ωB97M-V/C-PCM//B3LYP-D4 gives the aqueous reaction of H$_{3}$PO$_{4}$ plus H$_{3}$O⁺ with B(OH)F-OSi(OH)$_{3}$ (a cluster representing borosilicate glass) that breaks the B-O bond (3 additional explicit water molecules, 1 M preassociated etchant, associative pathway) (remark: this method missed its lab check) a Gibbs energy of the reactant complex relative to the separated reactants (25 °C) of 32.4 kJ/mol, a Gibbs energy of the first transition state relative to the separated reactants (B-O forms, 25 °C) of 44.9 kJ/mol, a Gibbs energy of the intermediate relative to the separated reactants (adduct, 25 °C) of 44.8 kJ/mol, a Gibbs energy of the second transition state relative to the separated reactants (B-O breaks and H transfer, 25 °C) of 53.7 kJ/mol and a Gibbs energy of the product complex relative to the separated reactants (25 °C) of 42.0 kJ/mol.
r²SCAN+rVV10 predicts that rutile TiO$_{2}$ codoped with 1 In_Ti and 1 Sb_Ti per 16 f.u. (most stable of the configurations tested, unstressed, P1 space group) (remark: not checked against measurements; the rutile cell can't hold a distortion that may lower it) has a share of O in the valence band edge of 0.98, a share of Ti in the conduction band edge of 0.92 and a share of O in the conduction band edge of 0.05.
PBE0-D3(BJ)//ωB97X-D3(BJ) gives the gas-phase oxidative addition Ru(chd)(CO)2 + H2S → RuH(chd)(SH)(CO)2 (chd: 1,3-cyclohexadiene) (remark: the same calculation in ωB97M-V missed its lab check on activation energies) an activation enthalpy at 298 K (from separated reactants, singlet path) of -34.3 kJ/mol.
DD-r²SCAN predicts that P on the Si site (P$_{\mathrm{Si}}$) in sinoite (disilicon dinitride oxide) (spin-polarized, total moment 1 μB at charge state 0 and 0 μB at charge state -1) (remark: one charge is never the lowest (negative U); it has rearranged away from the named sites; such values missed their lab check) has a relaxation energy (charge 0, from the geometry of charge -1) of 2.67 eV and a relaxation energy (charge -1, from the geometry of charge 0) of 2.76 eV.
harmonic transition-state theory on r²SCAN+rVV10//rev-vdW-DF2 predicts that the reaction Ir(MeCp)(cod)* → Ir(cod)* + (MeCp)* on Ir(111) precovered with 5.0 O per nm² (1.61 nm² cell, cod: 1,5-cyclooctadiene) (remark: the same calculation in rev-vdW-DF2 missed its lab check on clean surfaces' barriers; the barrier may be too high, as the path starts above the reactants' lowest state; the saddle is mainly another motion than the bond's breaking; may be too fast, as any rise to the separated fragments isn't counted) has a log10 of the forward rate constant in s⁻¹ (200 °C) of 3.9, a log10 of the forward rate constant in s⁻¹ (300 °C) of 5.6 and a log10 of the forward rate constant in s⁻¹ (400 °C) of 6.8.
r2SCAN meta-GGA predicts that an Al–N defect pair (Al$_{\mathrm{Ga}}$–N$_{\mathrm{i}}$) in wurtzite gallium mononitride [P6$_{3}$mc] (charge 0, C1 symmetry, local vibrational mode: the 5th highest of 6, in a phonon gap) (remark: its lab check passed, but had no case like this) has a harmonic wavenumber of 400 cm-1 and a harmonic wavenumber (¹⁵N in place of ¹⁴N at the defect's N) of 400 cm-1.
r²SCAN + T-matrix and Boltzmann transport gives Ta in an interstitial position (Ta$_{\mathrm{i}}$) in cubic boron monophosphide (charge state +1, free-carrier scattering neglected, defect concentration 1 × 10²⁰ cm⁻³) (remark: this method missed its lab check on dopants that give free carriers) a mean phonon-defect scattering rate from the force-constant change alone (1.5 THz) of 1.0 ns⁻¹, a mean phonon-defect scattering rate from the force-constant change alone (2 THz) of 3.7 ns⁻¹, a mean phonon-defect scattering rate from the force-constant change alone (3 THz) of 30 ns⁻¹, a mean phonon-defect scattering rate from the force-constant change alone (4 THz) of 140 ns⁻¹, a mean phonon-defect scattering rate from the force-constant change alone (6 THz) of 230 ns⁻¹ and a mean phonon-defect scattering rate from the force-constant change alone (8 THz) of 220 ns⁻¹.
DD-PBE0 on r²SCAN+rVV10 geometries gives the Ruddlesden-Popper form of Ba$_{4}$Ti$_{3}$O$_{10}$ ((001)-oriented film under 0% biaxial strain, space group Fmm2 (No. 42)) (remark: not checked against measurements) a theoretical band gap of 3.83 eV.
r²SCAN with semicore states predicts that an O atom (bonded to 1 In, 1 Ga and 2 Zn at 1.82 to 2.29 Å) in a-In–Ga–Zn–O with cation ratio In:Ga:Zn = 5:1:6 (defect-free, melt-quenched sample 5) (remark: such values missed their lab check; a learned potential made the glass) has a quadrupole coupling C_Q of ¹⁷O of -2.91 MHz.
r2SCAN meta-GGA gives the recoil ejection of HfCl from the surface of aminated monoclinic HfO2(001), with 3.8 bridging NH2 and 3.8 bridging OH per nm², then modified (added HCl: 1.9 per nm²) (HfCl kicked as a unit along the outward surface normal, shared ligands included, bound by 6 Hf-O and 1 Cl-Hf bonds, Hf 3.18 Å below the topmost atom, 1.06 nm² supercell, T = 0 K) (remark: not checked against measurements) a frozen-atom removal energy (to take neutral HfCl far away with every atom frozen) of 22.28 eV.
ωB97M-V/SMD//B3LYP-D4 with no outer waters gives the AsO(C$_{6}$H$_{4}$O$_{2}$)(OH)²⁻ ion in water solution (trigonal pyramidal, singlet, ligand bound by 1 phenolic O; ligand, in any protonation state: catecholate) a HOMO energy of -7.123 eV, a LUMO energy (may be a diffuse state) of 1.327 eV, a continuum solvation energy of -834.8 kJ/mol and a dipole moment (about the center of mass) of 7.29 D.
harmonic transition-state theory on rev-vdW-DF2 predicts that the reaction Rh(CH2CHCHCH2)(Cp)* → Rh(CH2CHCHCH)(Cp)* + H* on Rh(100) (remark: this method missed its lab check on barriers; it probably has a faster way to split) has a log10 of the reaction probability per collision from the gas (300 °C) of 0.0.
r²SCAN+rVV10 predicts that acetylacetone (enol) adsorbed on hydroxylated α-Al2O3(0001), with 5.1 terminal OH and 5.1 bridging OH per nm² (molecular adsorption, coverage 0.73 nm⁻²) (remark: not checked against measurements; a bond of the surface opens) has an adsorption energy (negative if bound) of -1.53 eV.
r2SCAN meta-GGA gives 4H-SiC (P63mc) with In on 0.781% of the C sites (3.8×10²⁰ cm⁻³) (periodic array of neutral dopants, site beside 4 Si (hexagonal), at the undoped r2SCAN lattice, site symmetry 3m, no spin-orbit coupling) (remark: not checked against measurements; another form is close in energy, and other methods may prefer it) a theoretical mean energy of the lowest minority-spin impurity band in the gap (above the valence band edge) of 1.13 eV, a theoretical bottom of the lowest minority-spin impurity band in the gap (above the valence band edge) of 1.09 eV, a theoretical top of the lowest minority-spin impurity band in the gap (above the valence band edge) of 1.15 eV, a filling of the lowest minority-spin impurity band in the gap of 100 %, a share on In of the lowest minority-spin impurity band in the gap of 31 % and a share on In's neighbors of the lowest minority-spin impurity band in the gap of 26 %.
HSE06 on r²SCAN geometries gives an O atom (bonded to 2 Ga and 1 Zn; 3.07 Å from the defect) at interstitial H (charge -1; as a hydroxyl; nearest metals Ga at 2.2 Å, Ga at 2.2 Å, Zn at 2.4 Å, Ga at 2.9 Å and Ga at 3.1 Å) in amorphous ternary oxide containing gallium and zinc in a mole ratio of 2 to 1 (remark: such values missed their lab check; a learned potential made the glass; metals trap two of the electrons) a quadrupole coupling C_Q of ¹⁷O of 6.00 MHz.
DD-r²SCAN + one-dimensional multiphonon theory with HSE06 coupling predicts that H in an interstitial position (H$_{\mathrm{i}}$) in c-boron nitride (overall spin moment 1 μB when the defect charge is 0, 0 μB when it is -1, metastable arrangement when it is 0) (remark: from an extrapolated curve; other routes probably dominate; such values missed their lab check badly, and real capture can be far faster) has a direct multiphonon capture cross-section at 300 K (hole capture at charge -1) of 1.1e-19 cm².
HSE06-D3(BJ)//r²SCAN+rVV10 with a CCSD(T) cluster correction predicts that the etch step (*Si)(*SiF)2SiF + H2O(g) → (*Si)(*SiF)2Si(OH) + HF(g) (H2O replacing F) on Si(110), with one F on each top Si atom (1.25 nm² cell) (remark: not checked against measurements) has an adsorption energy before reaction (negative if bound) of -0.31 eV, a reaction energy (from the separated reactants to the separated products) of 0.19 eV and a reaction energy (from the separated reactants to the adsorbed products, before desorption) of 0.52 eV.
r²SCAN ΔSCF on r²SCAN+rVV10 geometries predicts that a surface Ti atom (bonded to 6 O; 1.5 Å below the adsorbate-free surface's top heavy atom) beside the adsorbed product of the step O-Ti(OMe)3* + H2O → O-Ti(OH)(OMe)2* + MeOH (earlier: Ti(OMe)4 monomer binds at O-H and loses OMe as MeOH) on (001)-oriented anatase TiO$_{2}$ after surface hydroxylation (4.7 × 10¹⁴ terminal OH groups/cm²) (areal coverage of 0.78 per square nanometer) (remark: its lab check passed, but had no case like this; the real surface's full reconstruction is left out; its calibration, in a metal, may not carry over; the product may have lower forms; less sure for a transition metal in a compound) has a core-level Ti 2p3/2 binding energy (from the vacuum level of the adsorbate-free surface, calibrated to one measured line) of 463.52 eV.
RPBE//r²SCAN+rVV10 predicts that the etch step (*Si)GeCl3 → *SiCl + GeCl2(g) (GeCl2 leaving; once the site has reacted with 2 Cl2) on Si0.5Ge0.5(100)-(2×1), with one Cl on each dimer atom (at the Ge that starts bonded to Cl at 2.18, Cl at 2.18, Cl at 2.20, Cl at 2.77 and Si at 2.53 Å, whose 2.18 Å bond breaks, whose 2.53 Å bond breaks, 1.22 nm² cell) (remark: r2SCAN+rVV10 missed its lab check on barriers; a lower path may exist; includes the strain of a crowded layer; may include the relief of strain in an etched pit; one random arrangement of the alloy; other bonds change too) has a reverse barrier (from the adsorbed products) of 1.89 eV.
HISS predicts that near-interface N_O in an a-SiO$_{2}$/a-InGaZnO$_{4}$ stack (z = 1.1 Å into amorphous InGaZnO$_{4}$, with z = 0 at interface 2) (remark: one site in one model; one charge is only metastable; the defect moves or rebonds away from this site; includes a wider rearrangement of the stack; an unsure charge correction; the same calculation in HSE06 missed its lab check) has a transition level above valence band of amorphous InGaZnO4 (+4/+3) of 5.67 eV.
HSE06-D3(BJ)//r²SCAN+rVV10 predicts that the ligand transfer F* + AlCl(CH3)2 → Cl* + AlF(CH3)2, which hands Cl to a top Pb atom (originally bonded to 7 F) on β-phase PbF$_{2}$(111) (in-plane supercell area: 1.35 nm2) (remark: r2SCAN+rVV10 missed its lab check on barriers; may include a rearrangement of the surface; no saddle was found; the barrier may be largely the molecule's release from another site) has an activation barrier (from the adsorbed state) of 1.64 eV.
r2SCAN meta-GGA predicts that F solute at the Σ13 (510)/[001] symmetrical tilt grain boundary of bcc W (one segregated atom for every 0.77 nm² of boundary) (remark: this method missed its lab check) has a segregation energy from a substitutional site in bulk W (negative if bound) (most stable site) of -3.70 eV.
r2SCAN meta-GGA predicts that an O atom (bonded to 1 In and 2 Ga; 2.68 Å from the defect) at interstitial H (charge +1; as a hydroxyl; nearest metals Ga at 2.4 Å, Zn at 2.5 Å, Ga at 2.8 Å, Zn at 2.9 Å and Ga at 3.1 Å) in a-In–Ga–Zn–O with cation ratio In:Ga:Zn = 3:2:1 (remark: not checked against measurements; a learned potential made the glass; without the cell's charged background, about 0.2 eV higher per unit of positive charge; with the core hole its sign may differ) has an initial-state O 1s binding-energy shift (relative to its element's mean in the defect-free film) of 0.07 eV and an initial-state O 1s binding-energy shift (relative to the same atom without the defect) of 0.01 eV.
HISS predicts that an Mg-for-Ga substitution at a Ga dangling bond with three N back-bonds near the interface of Si$_{3}$N$_{4}$ on polar Al$_{0.25}$Ga$_{0.75}$N surfaces (in Al$_{0.25}$Ga$_{0.75}$N, 0.6 Å from the metal-polar Al$_{0.25}$Ga$_{0.75}$N(0001)/Si$_{3}$N$_{4}$ interface (no. 1)) (remark: one site in one model; a metastable level in HSE06; the same calculation in HSE06 missed its lab check) has a transition level above valence band of Al0.25Ga0.75N (0/-1) of 4.26 eV.
r2SCAN meta-GGA predicts that Zn on Ga's site next to a vacancy of O in β-Ga2O3 [C2/m] (charge +1, on the O site with 3 Ga at 1.84 to 1.94 Å and the Ga site with 4 O at 1.84 to 1.87 Å, atom: Ga with 5 O at 1.89 to 2.02 Å, 2.2 Å from the defect) has a Bader charge of Ga (ground state) of 1.94 e and a change in the Bader charge of Ga (from the perfect crystal) of -0.06 e.
r²SCAN ΔSCF on r²SCAN+rVV10 geometries predicts that an F atom (bonded to Cl) of intact adsorbed ClF3 on bare MgO(100) surface (areal coverage of 0.71 per square nanometer) (remark: not checked against measurements; at best metastable, as a reacted form is lower) has an initial-state part of the F 1s shift (relative to F bonded to Cl in gaseous ClF3, 1.61 Å from its heavy neighbour) of -3.95 eV.
harmonic transition-state theory on r²SCAN+rVV10//rev-vdW-DF2 predicts that the reaction Al(Me-amd)(C2H5)* → Al(Me-amd)* + C2H5* on Al-terminated NiAl(100) (Me-amd: N,N'-dimethylacetamidinate) (remark: the same calculation in rev-vdW-DF2 missed its lab check on barriers; the barrier may be too low, as DFT didn't follow the whole path) has a log10 of the forward rate constant in s⁻¹ (200 °C) of 0.7, a log10 of the forward rate constant in s⁻¹ (300 °C) of 2.6, a log10 of the forward rate constant in s⁻¹ (400 °C) of 4.0 and a log10 of the backward rate constant in s⁻¹ (300 °C, per site at unit coverages) of 2.7.
B3LYP-D4/C-PCM gives the first intermediate in the aqueous cleavage of the Si-N bond of Si(OH)3-NHSi(OH)3 (a cluster model of silicon nitride) by HF2⁻ with NH4⁺ (3 further explicit waters, etchant at 1 mol/L, its parts already together, associative path; at this point: adduct) a Si-N distance (bond to the leaving group) of 1.737 Å, a Si-F distance (new bond) of 1.732 Å and an angle between the new bond and the bond to the leaving group of 92 degrees.
r²SCAN+rVV10//rev-vdW-DF2 predicts that the decomposition step of surface-bound cyclic CH(SiI$_{2}$)CHCHCHCH to cyclic CH(SiI)CHCHCHCH plus adsorbed I on Si/Ti-terminated Ti$_{5}$Si$_{3}$(0001) (remark: not checked against measurements; the surface itself rearranges; run without spin, with rev-vdW-DF2's change with spin added; the program warned about an electronic state) has a reaction energy (each species adsorbed separately) of -1.72 eV.
r²SCAN+rVV10 predicts that Ga/graphene (single adatom) (remark: this method missed its lab check on barriers) has a hopping diffusion barrier in the easiest direction of 0.102 eV.
r²SCAN+rVV10 predicts that the reaction Si-O + H2 → Si-H + H-O of one molecule with one Si-O bond in low-density amorphous SiO$_{2}$ (before reaction, molecule adjacent to a single bond of length 1.63 Å selected for low TS energy, target Si bound to 4 O, departing O bound to 2 Si with a bond angle of 125°) (remark: the glass is a bond-switching model) has a distance from the attacked Si to the leaving O of 1.63 Å, a distance from the attacked Si to the molecule's attacking H of 3.60 Å, a distance from the molecule's attacking H to the transferred H of 0.75 Å and a distance from the leaving O to the transferred H of 3.74 Å.
r²SCAN ΔSCF on r²SCAN+rVV10 geometries gives an In atom (in C10H14InO4; bonded to 4 O, and to 2 O of the surface) of the adsorbed product of the step O-H* + In(acac)3 → O-In(acac)2* + Hacac on hydroxylated w-ZnO(0001) with a bridging OH coverage of 5.6 nm⁻² (areal coverage of 0.92 per square nanometer) (remark: not checked against measurements; the slab has an unscreened polarization field; the product may have lower forms) a core-level In 3d5/2 binding-energy shift (relative to In bonded to 6 O in gaseous In(acac)3) of -2.01 eV, an initial-state part of the In 3d5/2 shift (relative to In bonded to 6 O in gaseous In(acac)3) of -1.01 eV and a final-state (screening) part of the In 3d5/2 shift (relative to In bonded to 6 O in gaseous In(acac)3) of -1.00 eV.